Calculated properties

- melt-quenched amorphous InGaZnO₄ (quench rate 3 K/ps), Ga atom (bonded to 4 O; 2.49 Å from the defect) at interstitial H (charge -1; as H on metal; nearest metals Ga at 1.7 Å, Zn at 1.8 Å, Ga at 2.5 Å, In at 2.9 Å and In at 3.2 Å): HSE06 on r²SCAN geometries (remark: such values missed their lab check; a learned potential made the glass; usually not the lowest form at this charge) C_Q(⁷¹Ga) -20.0 MHz